DFT results

With r2SCAN, we obtain for LaNiPdAl (P6$_{3}$mc) an average interband ε₂ between 800 and 2500 nm of 29. Calculations on Ru2AlSi (P4/mmm) with r2SCAN yield a number of 4d electrons per ruthenium atom in filled states of 7.6, a ruthenium 4d band centre (filled states only, Fermi level at zero) of -2.56 eV, a number of 3p electrons per aluminum atom in filled states of 2.0, an aluminum 3p band centre (filled states only, Fermi level at zero) of -4.29 eV, a number of 3p electrons per silicon atom in filled states of 2.6 and a silicon 3p band centre (filled states only, Fermi level at zero) of -4.67 eV. With r2SCAN+U, we obtain for BaZnVF7 (P21/c) an elastic stiffness C44 of 30.6 GPa, an elastic stiffness C55 of 31.7 GPa, an elastic stiffness C66 of 34.3 GPa, an elastic stiffness C15 of 8.1 GPa, an elastic stiffness C25 of -4.6 GPa and an elastic stiffness C35 of 6.3 GPa. Calculations on GaSiTe (R-3m) with r2SCAN+rVV10 yield a mean energy of the filled tellurium 5s states measured from the valence band edge of -11.52 eV, a number of 5p electrons per tellurium atom in filled states of 4.2 and a mean energy of the filled tellurium 5p states measured from the valence band edge of -3.16 eV.